Simulation summary

ωB97M-V/SMD//B3LYP-D4 gives the second transition state in the aqueous cleavage of the B-N bond of B(OH)2-NHBH2 (a cluster model of boron nitride) by HF (3 further explicit waters, etchant at 1 mol/L, associative path; at this point: H transfer) a Wiberg bond order between the central B and the leaving N of 0.65, an IAO partial charge of the central B of 0.93 e and an IAO charge on the leaving N of -0.82 e.

ωB97M-V/SMD//B3LYP-D4 predicts that the second intermediate in the aqueous cleavage of the B-N bond of B(OH)2-NHSiH3 (a cluster model of SiBN) by water (3 further explicit waters, in pure water, associative path; at this point: adduct) has a Wiberg bond order between the central B and the leaving N of 0.58, an IAO partial charge of the central B of 0.87 e and an IAO charge on the leaving N of -0.86 e.

ωB97M-V/SMD//B3LYP-D4 gives the second intermediate in the aqueous cleavage of the B-N bond of B(OH)2-NHBH2 (a cluster model of boron nitride) by HF with H3O⁺ (3 further explicit waters, etchant at 1 mol/L, its parts already together, associative path; at this point: adduct) a Wiberg bond order between the central B and the leaving N of 0.82, an IAO partial charge of the central B of 0.95 e, an IAO charge on the leaving N of -0.82 e and a WBI of the newly formed B–F bond of 0.74.